DFT results

a-AlN, reaction Al-N + HF → Al-F + H-N of one molecule with one Al-N bond, at one 1.86 Å bond picked as typical, with the attacked Al bonded to 4 N, and the leaving N to 4 Al at angles of 84°, 112° and 136° to the bond, in the product by r²SCAN+rVV10 (remark: a learned potential made the glass; other bonds change too; the molecule falls apart with no barrier; the attacked bond doesn't fully break) → Bader charge on the attacked Al atom 2.44 e, q_Bader(leaving N) -1.94 e, Bader charge of the molecule-derived F -0.93 e, Bader charge q(H) of the transferred atom 0.30 e
a-HfAl2O5, reaction Al-O + NH3 → Al-NH2 + H-O of one molecule with one Al-O bond, at one 1.85 Å bond picked as typical, with the attacked Al bonded to 5 O, and the leaving O to 3 Al at angles of 100° and 131° to the bond, in the product by r²SCAN+rVV10 (remark: a learned potential made the glass; other bonds change too) → Bader charge on the attacked Al atom 2.49 e, q_Bader(leaving O) -1.56 e, Bader charge of the molecule-derived N -1.60 e, Bader charge q(H) of the transferred atom 0.66 e
amorphous Al2O3, reaction Al-O + HBr → Al-Br + H-O of one molecule with one Al-O bond, at one 1.88 Å bond picked for a low transition state, with the attacked Al bonded to 5 O, and the leaving O to 3 Al at angles of 94° and 131° to the bond, in the product by r²SCAN+rVV10 (remark: a learned potential made the glass; other bonds change too; the molecule falls apart with no barrier; the attacked bond doesn't fully break) → Bader charge on the attacked Al atom 2.50 e, q_Bader(leaving O) -1.53 e, Bader charge of the molecule-derived Br -0.79 e, Bader charge q(H) of the transferred atom 0.64 e
a-Zr2Al2O7, reaction Al-O + NH3 → Al-NH2 + H-O of one molecule with one Al-O bond, at one 1.85 Å bond picked as typical, with the attacked Al bonded to 6 O, and the leaving O to 2 Al and 1 Zr at angles of 111° and 114° to the bond, with the molecule beside it, before it reacts by r²SCAN+rVV10 (remark: a learned potential made the glass; other bonds change too) → Bader charge on the attacked Al atom 2.50 e, q_Bader(leaving O) -1.55 e, Bader charge of the molecule-derived N -1.67 e, Bader charge q(H) of the transferred atom 0.50 e